| Compound | Symmetry | Case | Theory | D(E) averaged from about 0.2 eV below to about 0.2 eV above EF [states/eV per atom] | Strain energy [meV per atom] | Average in-plane normal stress (+ tensile, − compressive) [GPa] |
|---|---|---|---|---|---|---|
| TaNi5 | Cmmm | -2.25% biaxial strain in the (001) plane, other dimensions held | DFT-PBEsol | 0.760 | 20.13 | -13.32 |